First-principles data

formula & space group & system & method & remark & specific surface energy [J/m2] \\
\hline
V$_6$ON$_5$ & No. 189 & (10$\bar{1}$3) surface & GGA-PBEsol & - & 4.3 \\
elpasolite-type K$_2$LiFeF$_6$ & - & (100) surface & r²SCAN & - & 0.5 \\
Zr2O & P-31m & (2-1-11) surface & r²SCAN & - & 1.8 \\
Al$_{11}$O$_{15}$N & No. 1 & (110) surface & r²SCAN & may be polar & 1.8 \\
NbW2 & I4/mmm & (001) surface & r²SCAN & - & 3.7 \\
YZr2B6 & P6/mmm & (10-13) surface & r²SCAN & - & 2.6 \\
CaSi$_4$(CN$_2$)$_3$N$_4$ & No. 3 & (001) surface & r²SCAN & may be polar & 2.3 \\
Mg$_2$W$_3$O$_8$ & No. 186 & (0001) surface & r²SCAN & may be polar & 1.3 \\
LiThSb$_2$ & No. 57 & (010) surface & r2SCAN+rVV10 & - & 0.9 \\
CaPtSi & No. 198 & (110) surface & r²SCAN & - & 1.2 \\
chalcopyrite CuBSe$_2$ & - & (110) surface & r²SCAN & - & 0.3 \\
K$_2$BaMo$_2$O$_8$ & No. 160 & (11$\bar{2}$0) surface & r2SCAN+rVV10 & - & 0.5 \\
B2O3NH3 & P21 & (011) surface & r2SCAN+rVV10 & - & 0.2 \\
CaRh2P2 & I4/mmm & (105) surface & r²SCAN & - & 0.9 \\
KNbO2F & P4/mmm & (103) surface & r²SCAN & - & 0.7 \\
CrB-type YCo & - & (010) surface & r²SCAN & - & 0.8 \\
Cs$_3$NbTe$_4$ & No. 62 & (011) surface & r2SCAN+rVV10 & - & 0.2 \\
ScCuSi2As4 & I-4 & (112) surface & r²SCAN & may be polar & 0.8 \\
Zr9S2 & P21/c & (001) surface & GGA-PBEsol & - & 1.5 \\
TlPbZrTaO$_6$ & No. 39 & (100) surface & r²SCAN & perhaps lowered by a distortion & 0.8 \\
Heusler Cu$_2$HfAl & No. 225 & (111) surface & GGA-PBEsol & - & 2.1 \\
BaSbO3 & I4/m & (100) surface & r²SCAN & perhaps lowered by a distortion & 0.4 \\
Sc$_4$Zr$_3$O$_{12}$ & No. 2 & (111) surface & r²SCAN & - & 1.0 \\
MgFeScO4 & R3m & (10-11) surface & r2SCAN+U & - & 1.2 \\